Simulation summary

Crystal, Symmetry, Functional, Surface formation energy [J m-2]
(11-2) LaInBiAs surface, P2_1/m, r2SCAN+rVV10, 0.7